First-principles data

Formula, Symmetry, Case, Theory, Remark, Result
a-InGaZnO4 (cooling rate 270 K/ps), -, "In atom (bonded to 6 O; 2.58 Å from the defect) at interstitial H (charge +1; as a hydroxyl; nearest metals Zn at 2.3 Å, In at 2.6 Å, Ga at 2.6 Å, Zn at 2.7 Å and In at 3.0 Å)", r2SCAN meta-GGA, "such values missed their lab check, which had only other elements; a learned potential made the glass; the sign means little, as η is near 1", QCC C_Q for In-115 -199 MHz; asymmetry parameter η of the electric field gradient tensor 0.91
HCO adsorbed on Mo(110) precovered with 2.3 (Cp) per nm², -, 1.75 nm² cell, rev-vdW-DF2, -, closest C(ads)–Mo(surf) contact 2.11 Å; closest O(ads)–Mo(surf) contact 2.08 Å; intramolecular C–H bond length of the adsorbed species 1.11 Å; intramolecular C–O bond length of the adsorbed species 1.42 Å
the gas-phase dissociative electron attachment e⁻ + CF3OH → CF2OH + F⁻, -, parent molecule: trifluoromethanol, B2GP-PLYP-D3(BJ)//ωB97X-D3(BJ), not checked against measurements, 0 K thermochemical limit for the reaction 1.98 eV
α-cristobalite SiO2(101) surface with 4.9 single silanol groups per nm², -, "C atom (in C6H16HfN2; bonded to 2 H, N and C; one of 2 alike) of the adsorbed product of the step O-H* + O-Hf(NEtMe)3* → (O)2Hf(NEtMe)2* + HNEtMe (earlier: Hf(NEtMe)4 binds at O-H and loses NEtMe as HNEtMe), surface coverage 0.61 nm⁻²", PBEsol ΔSCF on r²SCAN+rVV10 geometries, "its lab check passed, but had no case like this; the product may have lower forms", binding energy Eb of the carbon 1s level with respect to the vacuum level of the surface without adsorbates (calibrated to one measured line) 291.16 eV
gas-phase protolysis Mo(CH2CHCH2)Cp(CO)2 + CH3OH → Mo(CH2CHCH2)(CH3O)(CO)2 + CpH, -, -, ωB97X-D3(BJ), -, activation entropy at 298 K and 1 bar relative to the separated reactants on the singlet surface -165.1 J/(mol K); zero-point vibrational energy contribution to the enthalpy of activation from separated reactants along the singlet path -10.0 kJ/mol
clean Si(001)-(2×1) with rebonded SB steps, -, "reaction SiH3Cl(g) → SiH2Cl* + H* (dissociative adsorption) at the two atoms of the upper terrace's last dimer (bare Si and bare Si), 4.73 nm² simulation cell", transition-state theory on rev-vdW-DF2//r²SCAN+rVV10, "r2SCAN+rVV10 missed its lab check on barriers; the steps were kept buckled, though a level form with spins is lower in some methods", log10 k_ads→TS (k in s⁻¹) at 800 °C 10.3; log10 k_ads→TS (k in s⁻¹) at 1000 °C 10.5
N at the (11-21)[1-100] symmetric tilt grain boundary in hcp Ru, -, one solute atom per 0.84 nm², DFT (PBEsol), only its sign in r2SCAN was checked against measurements, "Rice-Wang change in work of separation per solute atom, solute at its most stable site on either fracture surface (negative if embrittling) -2.17 eV"
YAl3N4, Cm, "Al-site Zr, chemically ordered alloy, 2a site, 4 N neighbors, mean bond length 1.95 Å, elemental reservoirs", r²SCAN with HSE06 band edges, not checked against measurements, formation energy with the Fermi level at midgap -1.01 eV; favoured charge state with the Fermi energy at the middle of the band gap 1 e
a-InZnO (In:Zn = 1:1), -, "O atom (bonded to 1 In and 2 Zn; 2.93 Å from the defect) at an O vacancy holding one H (charge -1; as H on metal; the missing O was bonded to 2 In and 1 Zn; nearest metals In at 1.9 Å, Zn at 2.1 Å, In at 2.2 Å, In at 3.2 Å and Zn at 3.6 Å)", r2SCAN meta-GGA, "not checked against measurements; a learned potential made the glass; the structure isn't a minimum in HSE06; it may ionize in a larger cell; metals trap two of the electrons, and in HSE06 such forms are almost never as stable as charge +1; without the cell's charged background, about 0.2 eV higher per unit of positive charge; with the core hole its sign may differ", O 1s BE shift (initial state only) vs. mean O BE of the defect-free film -0.30 eV; defect-induced initial-state shift in the O 1s binding energy of the same atom 0.05 eV
monoclinic HfO2, P21/c, "C on O's site next to interstitial H, on the O site with 3 Hf neighbours at a mean 2.08 Å, net spin 0 μB at charge +3 and 1 μB at charge +2, in a metastable form at charge +3", HSE06 hybrid DFT, it has rearranged away from the named sites; one charge is never the lowest (negative U), trap level Et − Ev (3+/2+) 2.43 eV; trap depth Ec − Et (3+/2+) 3.29 eV
β-Si3N4(0001) with 6.0 OH and 6.0 NH per nm², -, "reaction O-H* + MoCp2H2 → O-MoH(C5H5)2* + H2 (MoCp2H2 = bis(cyclopentadienyl)dihydridomolybdenum), 1.50 nm² cell", optB88-vdW//r²SCAN+rVV10, r2SCAN+rVV10 missed its lab check on barriers; the slab has a lower form, Ea from the adsorbed state 1.52 eV; energy of the transition state with respect to the separated reactants 0.56 eV
organosilicate glass (SiCOH) with CH3/Si = 1 (Si22C22O33H66 model), -, "reaction Si-O + HF → Si-F + H-O of one molecule with one Si-O bond, for one 1.64 Å Si–O bond selected for low transition-state energy, attacked Si coordinated by 2 O and 2 C, leaving O by 2 Si, Si–O–Si angle 137°", r²SCAN+rVV10, the glass is a bond-switching model, ΔE_ZPE (free gas + empty glass → pre-reactive complex) 0.07 eV; ΔE_ZPE for the reaction (starting from the free gas and the empty glass) 0.09 eV
a-InGaZnO (In:Ga:Zn = 2:1:2), -, "Zn atom (neighbours O at 1.94, 1.95 and 1.96 Å; H at 1.69 Å; nearest metal In at 2.90 Å; 1.69 Å from the defect) at an O vacancy holding one H (charge +1; as H on metal; the missing O was bonded to 3 In and 1 Zn; nearest metals Zn at 1.8 Å, In at 2.2 Å, In at 2.4 Å, In at 2.6 Å and In at 3.2 Å)", r²SCAN ΔSCF, "not checked against measurements; a learned potential made the glass; without the cell's charged background, about 0.2 eV higher per unit of positive charge", Zn 2p XPS binding energy shift vs. the mean over Zn atoms in the defect-free film 0.07 eV
"O vacancy near the interface between amorphous Al2O3 and bixbyite In2O3(001), Al2O3 on top", -, "1.9 Å into the amorphous Al2O3 from interface 1, total charge 0, reaction: the O vacancy + H2 → 2 H on its cations", RPBE, one path at one site in one model; not checked against measurements, "final-state energy on the reaction path, measured from the unreacted neutral site and isolated H2 0.47 eV"
the aqueous oxidation of the Si-H bond of Si(GeH3)(SiH3)2-H (a cluster model of SiGe) by peracetic acid, -, "3 further explicit waters, etchant at 1 mol/L, one-step oxidation", r²SCAN-D4/SMD//B3LYP-D4, this method missed its lab check, "ΔG(separated reactants → reactant complex) at 25 °C 26.2 kJ/mol; activation free energy ΔG‡ with respect to the isolated reactants for Si–H/O–O cleavage and Si–O/H–O formation with 2 H transferred at 25 °C 76.9 kJ/mol; relative Gibbs energy of the post-reaction complex (25 °C, separated reactants as zero) -378.0 kJ/mol"
clean tungsten (110) surface, -, "reaction HfCp(NMe2)3 → C11H22HfN3* + H* (by C-H scission; HfCp(NMe2)3 = (cyclopentadienyl)tris(dimethylamido)hafnium) at a full inhibitor layer of N,N-dimethylaniline (bound by PhNMe2 → C8H10N* + ½ H2; 2.0 per nm²), 1.48 nm² periodic slab model", r²SCAN+rVV10, not checked against measurements, "energy of the transition state with respect to the separated reactants 0.80 eV; Ea from the adsorbed state 1.73 eV; change in transition-state energy on inhibition, inhibited minus uninhibited, most favourable site on each surface 4.01 eV"
aqueous cleavage of the Hf-O bond of Hf(OH)3-OTi(OH)3 (a cluster model of doped or mixed HfO2) by HF, -, "explicit solvation by 3 further H2O, 1 mol dm⁻³ etchant, mechanism in which the metal first coordinates the new ligand", ωB97M-V/SMD//B3LYP-D4, "this method missed its lab check; includes the metal's uptake of water; the metal may hold too few waters; forms with a further bridge, which can be much lower, were left out", "ΔG(separated reactants → reactant complex) at 25 °C -57.6 kJ/mol; free energy of the Hf–F bond-forming transition state TS1 relative to the isolated reactants at 25 °C -26.5 kJ/mol; free energy of intermediate 1 (bond not yet cleaved, new ligand other than water bound to the metal) at 25 °C with respect to the separated reactants -96.3 kJ/mol; free energy of the hydrogen-transfer transition state TS2 with respect to the isolated reactants at 25 °C -47.6 kJ/mol; free energy of intermediate 2, with the bond unbroken and a new non-aqua ligand on the metal centre, relative to the isolated reactants at 25 °C -74.5 kJ/mol; Gibbs free energy of TS3 (Hf-O bond cleavage) relative to the separated reactants at 25 °C -26.3 kJ/mol"
"monoclinic (P21/c) HfO2 with Si on 6.25% of the cation sites, with the dopants filling adjacent cation planes in turn, normal to the polar phase's c axis", -, "stress-free, Hf30Si2O64 cell", r²SCAN+rVV10, -, effective CN of Si 4.8; average bond length of Si 1.777 Å; effective CN of Hf 6.5; average bond length of Hf 2.112 Å; effective CN of O 3.1; average bond length of O 2.077 Å
InAs, P63mc, "slip by 1/3[-12-10] on (10-10), between atomic planes 1.24 Å apart, between its closer planes", r2SCAN meta-GGA, not checked against measurements, "unstable SFE with out-of-plane relaxation only 1491 mJ/m²; u_max/u_slip on the γ-line, with relaxation only perpendicular to the slip plane 0.5; theoretical shear strength from the maximum slope of the γ-surface slip path, with relaxation only perpendicular to the slip plane 16.29 GPa"
dissociation of adsorbed O2 into 2 adsorbed O atoms on Al/Rh-terminated RhAl(110), -, -, optB88-vdW//rev-vdW-DF2, not checked against measurements, "energy change of the surface reaction, each species adsorbed on its own -4.57 eV"
the gas-phase dissociative electron attachment e⁻ + RuOBr2 → RuOBr⁻ + Br, -, -, PBE0-D3(BJ)//ωB97X-D3(BJ), not checked against measurements; a ground state's spin is unsure, 0 K thermochemical limit for the reaction 0.47 eV
"Ir(111), with a quarter layer of O in fcc hollows (2×2)", -, "C atom (bonded to 3 H and C; one of 2 alike) of intact adsorbed acetone, coverage 0.98 per nm²", PBEsol ΔSCF on r²SCAN+rVV10 geometries, not checked against measurements, "core-level C 1s binding-energy shift (relative to C bonded to 3 H and C in gaseous acetone, after adding the adsorbate-free surface's work function) -0.72 eV"
gas-phase dissociative ionization e⁻ + TaMeCl3 → TaCl3⁺ + CH3 + 2 e⁻, -, -, r²SCAN-D4//ωB97X-D3(BJ), not checked against measurements, 0 K thermochemical limit for the reaction 10.21 eV
HCl adsorbed on bare zinc-blende ZnS(110), -, "coverage 0.82 per nm², intact", RPBE-D3//r²SCAN+rVV10, the same calculation in r2SCAN+rVV10 missed its lab check, "energy of adsorption, negative when adsorption is favorable -0.45 eV"
CO2 adsorbed at the Ru/Si-terminated (110) face of CsCl-type RuSi, -, -, optB88-vdW//rev-vdW-DF2, the same calculation in rev-vdW-DF2 missed its lab check, "Ead (negative = bound) -0.21 eV; E_form (ref. H2O(g), CH4(g), H2(g)) 1.66 eV"
TaClBr3⁺ + Br + 2e⁻ channel in electron ionization of gaseous TaClBr4, -, -, B2GP-PLYP-D3(BJ)//ωB97X-D3(BJ), not checked against measurements, 0 K thermochemical limit for the reaction 9.84 eV
wurtzite GaN with 25% Lu on the cation sublattice, -, "stress-free, Ga36Lu12N48 SQS supercell, one configuration, monodomain", DFT (PBEsol), not checked against measurements, C11 266 GPa; C12 129 GPa; C13 113 GPa; C33 246 GPa; C44 72 GPa
a-InGaZnO (In:Ga:Zn = 2:1:1), -, "O atom (bonded to 3 In at 2.04 to 2.17 Å), quenched structure 7, no defects", LAK on r²SCAN geometries, "such values missed their lab check; a learned potential made the glass; the sign means little, as η is near 1", oxygen-17 quadrupolar coupling C_Q -4.51 MHz
"4H-SiC(0001), with one H on each top Si atom, after adsorbing 4.1 H per nm²", -, "reaction 1/2 H2(g) → H(surface), in-plane supercell area: 0.98 nm2", HSE06//r²SCAN+rVV10, "r2SCAN+rVV10 missed its lab check on metals; a rebuilt layer, which a real surface needn't reach; on the hexagonally stacked one of this polytype's two terraces", "cumulative average reaction energy up to this coverage, starting from zero 0.41 eV; mean energy of reaction for raising the coverage from 2.0 per nm² to this value 0.12 eV"
cubic boron arsenide, -, "B-site Sb, +1 charge state with 1 unpaired e⁻, excluding scattering by free carriers", r²SCAN + T-matrix and Boltzmann transport, this method missed its lab check on dopants that give free carriers; leaves out scattering by the defect's spin or reorientation, lattice heat conductivity for 1 × 10¹⁷ defects per cubic centimetre at 300 K 1420 W m-1 K-1; phonon thermal conductivity at 300 K and a defect density of 1 × 10¹⁸ cm⁻³ 1180 W m-1 K-1; lattice thermal conductivity (LTC) with 1 × 10^19 defects/cm^3 at T = 300 K 496 W m-1 K-1; lattice thermal conductivity at 300 K for a defect concentration of 1 × 10²⁰ cm⁻³ 110 W m-1 K-1
sinoite (disilicon dinitride oxide), -, "complex formed by a Si vacancy and a N vacancy, charge 0, spin 1/2, about C1 symmetry, nucleus: Si with 1 O at 1.62 Å and 3 N at 1.72 to 1.74 Å, 4.26 Å from the atom with the most spin", HSE06 hybrid DFT, the isotropic part lacks core polarization, A_iso(²⁹Si) 1.76 MHz; anisotropic HF interaction constant b for ²⁹Si (defined by A∥ = a + 2b) -0.16 MHz
solid Ga(C10H18NO2)2Cl (C10H18NO2 has SMILES CCOCCCN=C(C)C=C(C)[O-]), -, "molecular solid, P21/c, 4 f.u. per primitive cell", r²SCAN+rVV10//rev-vdW-DF2, the same calculation in rev-vdW-DF2 missed its lab check on differences between like compounds, "sublimation energy at 0 K without ZPE 188.4 kJ/mol; enthalpy of sublimation at 298 K, estimated as the static sublimation energy minus 2RT 183.5 kJ/mol"